We ran optB88-vdW//r2SCAN+rVV10 on the reaction [C6H7N]* + HfCl4 → [C6H7N]·HfCl4* at a full inhibitor layer of aniline (bound by aniline → C6H6N* + H*; 1.7 per nm²) on bare amorphous HfO2 (1.19 nm² cell) (remark: not checked against measurements; an unconfirmed saddle; one patch of a glass that a learned potential made) and found that its TS energy relative to separated reactants is -0.88 eV and its activation energy E_a referenced to the adsorbed state is 1.31 eV.